Relaxed structures from a DFT study of the recoil ejection of F from the surface of hydroxylated monoclinic HfO2(-111), with 2.3 terminal OH and 2.3 bridging OH per nm², then modified (added HF: 0.8 per nm²)

They can include metastable forms, forms that only their symmetry keeps from distorting, and reference structures, such as a clean host or a free molecule. Many lattices were held, and may come from another functional. Learned potentials proposed many of the starting structures, and made any amorphous part.

A slab (1 F, 13 H, 36 Hf and 78 O atoms), relaxed in r2SCAN with the first 45 atoms held:
128
Lattice="11.8704 0 0 -4.9449 11.0328 0 0 0 25.3" pbc="T T F"
H 5.751 0.775 2.004
H 0.148 4.439 2
H 6.411 8.122 2.001
O 6.536 0.742 2.556
O 0.933 4.409 2.553
O 7.196 8.091 2.554
H 7.313 2.317 2.789
H 1.708 5.995 2.787
H -3.897 9.674 2.787
O 7.827 3.063 3.194
O 2.221 6.74 3.193
O -3.384 10.418 3.194
O 10.59 0.437 3.717
O 4.985 4.115 3.717
O -0.62 7.793 3.717
O 4.18 0.523 3.891
O -1.425 4.201 3.891
O 4.84 7.878 3.891
O 1.743 1.992 4.309
Hf 9.5 2.307 4.263
O 8.008 5.67 4.308
Hf 3.895 5.984 4.263
O 2.403 9.348 4.307
Hf -1.71 9.662 4.263
Hf 6.26 0.164 4.485
O 8.253 0.694 4.528
Hf 3.756 2.563 4.468
Hf 0.655 3.841 4.484
O 2.648 4.372 4.528
Hf -1.849 6.241 4.467
Hf 6.92 7.519 4.484
O -2.957 8.05 4.527
Hf 4.416 9.918 4.467
Hf 0.508 0.409 4.787
Hf 6.774 4.087 4.787
Hf 1.168 7.764 4.787
O 5.817 2.115 5.188
O 0.213 5.793 5.187
O 6.478 9.47 5.187
O -0.555 2.245 5.378
O 5.71 5.923 5.378
O 0.105 9.6 5.378
O 8.502 3.201 5.729
O 2.897 6.879 5.728
O -2.708 10.556 5.728
O 3.709 2.767 6.431
O -1.894 6.444 6.434
O 4.365 10.142 6.422
O 6.608 0.157 6.786
O 1.015 3.843 6.818
O 7.276 7.495 6.784
O 0.201 0.31 6.943
O 6.467 3.982 6.935
O 0.865 7.645 6.936
Hf 5.486 1.982 7.309
Hf -0.125 5.653 7.283
Hf 6.156 9.341 7.28
Hf 5.989 5.953 7.54
O 4.882 7.767 7.544
Hf 0.385 9.638 7.531
O 4.223 0.401 7.597
Hf -0.269 2.298 7.608
O -1.384 4.093 7.592
O 9.634 1.691 7.717
O 4.007 5.358 7.694
Hf 2.929 7.198 7.716
O -1.582 9.023 7.676
Hf -2.703 10.84 7.745
Hf 8.525 3.499 7.756
Hf 8.361 0.124 7.966
Hf 2.795 3.749 7.992
Hf -2.851 7.477 7.975
O 1.777 1.782 8.339
O 8.024 5.476 8.343
O 2.421 9.16 8.307
O 7.248 1.963 8.487
O 1.629 5.635 8.542
O -3.985 9.305 8.47
O 5.178 10.323 8.825
O 4.529 2.939 8.865
O -1.039 6.635 8.87
O -0.232 2.616 9.629
O 5.951 6.253 9.562
O 0.379 9.892 9.561
O 3.221 7.253 9.842
O -2.416 10.838 9.894
O 8.838 3.554 9.959
O -3.183 7.38 10.039
O 2.452 3.661 10.097
O 3.031 11.004 10.051
Hf 1.449 1.652 10.478
Hf 7.728 5.378 10.465
Hf 2.142 9.064 10.46
Hf 1.984 5.647 10.587
Hf 7.615 1.962 10.735
O 5.608 1.395 10.814
O 6.475 3.815 10.779
Hf -1.098 6.927 10.821
O 6.249 8.728 10.768
Hf -3.636 9.264 10.811
Hf 5.141 10.562 10.779
Hf 4.473 3.178 10.911
O 0.236 0.057 10.964
Hf 4.979 7.165 11.029
O 0.948 7.465 10.967
Hf -0.614 10.824 11.01
O 0.088 5.123 11.079
O 9.634 1.479 11.254
Hf -1.293 3.513 11.259
O -1.538 8.925 11.418
O 3.238 1.583 11.527
O -2.352 5.449 11.475
O 3.843 5.353 11.489
O 3.902 9.021 11.55
O 0.505 2.61 12.071
O 6.625 6.348 12.09
O 1.073 10.051 12.081
H 7.146 7.08 12.519
H 1.575 10.72 12.576
O 7.974 8.664 12.731
O 7.344 1.878 12.768
H 0.453 2.303 12.982
H 6.022 2.691 13.089
O 5.14 3.211 13.056
F 10.046 3.362 13.129
H 8.143 2.061 13.287
H 5.361 4.128 13.282
H -3.112 8.614 13.289
